Computed values

Compound & Symmetry & Case & Method & Remark & Result \\
\hline
Cs(NH$_{3}$)NH$_{2}$ & Pnma & K$_{\mathrm{Cs}}$ defect & r2SCAN with HSE06 band edges & - & unpaired electrons (charge +1) 1; unpaired electrons (charge 0) 0.00 \\
BaMg$_{2}$P$_{2}$ (barium magnesium phosphide) & P-3m1 & V$_{\mathrm{P}}$ defect & r2SCAN+rVV10 with HSE06 band edges & further charges may be stable & unpaired electrons (charge +3) 0.00; unpaired electrons (charge +2) 1; unpaired electrons (charge +1) 0.00 \\
Ba$_{2}$GeP$_{2}$ & P2$_{1}$/c & Se$_{\mathrm{P}}$ defect, at (0.24, 0.6, 0.66) on a 4e lattice site & r2SCAN+rVV10 with HSE06 band edges & - & unpaired electrons (charge +1) 0.00; unpaired electrons (charge 0) 1; unpaired electrons (charge -1) 0.00 \\
kyanite-type Al$_{2}$GeO$_{5}$ & P-1 & F$_{\mathrm{O}}$ defect, 2i site at (0.32, 0.12, 0.32) & r2SCAN with HSE06 band edges & - & unpaired electrons (charge +1) 0.00; unpaired electrons (charge 0) 1; unpaired electrons (charge -1) 0.00 \\
HP2-SiS2 & P21/c & Al on Si's site, site 4e at 0.37 0.13 0.0 & r2SCAN with HSE06 band edges & further charges may be stable & unpaired electrons (charge 0) 1; unpaired electrons (charge -1) 0.00 \\
SrCa$_{2}$Te$_{3}$ (strontium calcium telluride) & Immm & La$_{\mathrm{Sr}}$ defect & r2SCAN+rVV10 with HSE06 band edges & further charges may be stable & unpaired electrons (charge +1) 0.00; unpaired electrons (charge 0) 1 \\
beta-Ge$_{3}$N$_{4}$ & P6$_{3}$/m & Cr$_{\mathrm{Ge}}$ defect & r2SCAN with HSE06 band edges & - & unpaired electrons (charge +2) 0.00; unpaired electrons (charge +1) 1; unpaired electrons (charge 0) 2; unpaired electrons (charge -1) 3 \\
cristobalite-type BAsO$_{4}$ & - & C$_{\mathrm{O}}$ defect & r2SCAN with HSE06 band edges & further charges may be stable & unpaired electrons (charge +4) 0.00; unpaired electrons (charge +2) 0.00; unpaired electrons (charge +1) 1; unpaired electrons (charge 0) 0.00; unpaired electrons (charge -2) 0.00 \\